PBE gives Cd7S3Se2Te2 in No. 44 an average volume per atom of 29.9 Å3/atom.